* HfZrN2 [C2/m, #12], biaxially strained by +1.6% in the (010) plane: GGA-PBEsol calculated bandgap 0.00 eV
* hexagonal MoP, biaxially strained by +2.4% in the (0001) plane: GGA-PBEsol lowest Γ-point phonon frequency excluding acoustic modes (imaginary reported as negative) 384.6 cm⁻¹
* Cd7SeTe6 [R-3m, #166]: PET-OMAD-S (machine-learned potential) lowest Γ-point phonon frequency excluding acoustic modes (imaginary reported as negative) 15.32 cm⁻¹
* MgCdGa4O8 [F-43m, #216], +2% biaxial strain parallel to (001), zero out-of-plane strain: DFT-LDA E(ε) − E(0) 10.09 meV per atom, mean in-plane stress σ_∥ (positive = tensile) 7.143 GPa
* ScYAlN3 [I4mm, #107]: mBJ calculated bandgap 1.28 eV
* Ba3Si2 [P4_32_12, #96]: PET-OMAD-S (machine-learned potential) Hill-averaged shear modulus G_H 16.49 GPa, Hill-averaged Young's modulus 42.12 GPa, elastic stiffness constant C11 51.72 GPa, elastic stiffness constant C12 16.49 GPa, elastic stiffness constant C13 22.19 GPa, elastic stiffness constant C33 60.22 GPa
* In4AlP5 [R3m, #160]: GGA-PBEsol directionally averaged hole effective mass (harmonic mean) 0.173 m_e
* TiWMoAl [F-43m, #216]: r²SCAN density of electronic states g(E) within roughly 0.2 eV on either side of the Fermi level 1.001 states/eV per atom, average Fermi velocity 2.533 10⁵ m/s
* BaCd2CSe [P3m1, #156], biaxially strained by +2% in the (0001) plane: DFT-LDA E(ε) − E(0) 6.092 meV per atom, mean in-plane stress σ_∥ (positive = tensile) 2.105 GPa
* InBAl2As4 [Pm]: DFT-LDA a-axis lattice constant 5.594 Å, unit-cell edge length b 3.859 Å, unit-cell edge length c 7.796 Å, volumetric mass density 4.729 g/cm³, average distance from each atom to its closest neighbor 2.283 Å, angle β between the conventional lattice vectors a and c 90.09 deg
* Hf3ZrO8 [Amm2, #38], biaxially strained by -0.75% in the (010) plane: GGA-PBEsol longest Hf–X distance (X = first-shell neighbor) 2.067 Å, ε_zz (z normal to the (010) plane) 0.600 %
* LuFe2O4 [C2/m, #12], biaxially strained by -2% in the (001) plane: PW91 largest single-site spin moment (m_max) 3.610 μB
* ScInN2 [P4/mmm, #123]: GGA-PBEsol calculated bandgap 0.56 eV
* HfNbN2 [P-6m2, #187]: SevenNet-0 (machine-learned potential) elastic stiffness constant C44 117.1 GPa, Voigt-Reuss-Hill Poisson ratio ν_VRH 0.352, isotropic aggregate V_P 6.162 km/s, speed of sound (shear waves, polycrystal) 2.944 km/s, θ_D from the mean sound velocity 439.8 K
* Ca2FeO3F [P4/nmm, #129]: r²SCAN magnetic moment 0.00 μ_B/atom
* Al2NAs [P-4m2]: GGA-PBEsol volumetric mass density 3.812 g/cm³, average distance from each atom to its closest neighbor 2.078 Å, a-axis lattice constant 3.487 Å, unit-cell edge length c 5.118 Å, N-site bond length averaged over the 4 nearest neighbours 1.973 Å